| crystal | symmetry | system | theory | remark | result |
|---|---|---|---|---|---|
| Zn2As2O7 | C2/c | - | r²SCAN | - | cell volume per atom 12 A^3/atom |
| Cu2BaGeS4 | P3121 | 2 GPa | PBEsol | without LO-TO splitting | highest-frequency Γ mode without LO–TO splitting 399 cm^-1 |
| CoW3 | Pm-3n | in the V3Co lattice | TM | - | theoretical electronic band gap 0.0 eV |
| SrHgSn | P63mc | -1% uniaxial strain along [0001] | rev-vdW-DF2 | - | near-Fermi-level density of states (DOS, window half-width ≈ 0.2 eV) 0.167 states/eV per atom |
| TlSbF6 | R-3 | - | PET-MAD-S 1.6 (machine-learned potential) | - | incompressibility 19 GPa |
| CdPb2I6 | P-31m | -0.75% biaxial strain parallel to (0001) | PET-OMAD-S+D3(BJ) (machine-learned potential) | - | strain energy 0.418 meV/atom; average of the two in-plane principal stresses (tension taken as positive) -0.238 GPa |
| Sc2MgZn | P4/mmm | - | PET-MAD-S 1.6 (machine-learned potential) | - | incompressibility 61 GPa |
| MoWPbSrO8 | I-4 | - | HSE06 | - | theoretical minimum direct band gap 4.811 eV |
| Mo2LaB2N | I4/mmm | - | LAK | - | formation energy per atom -0.5 eV atom⁻¹ |
| InCu2 | Cmcm | - | PBEsol | doubtful | ΔE relative to Fd-3m 45.71 meV/atom |
| ZrSc4Ag | P4/mmm | - | r²SCAN | - | resistivity ρ at 300 K 93 μΩ·cm |
| Si2Te3S | C2 | - | r²SCAN | - | incompressibility 19 GPa |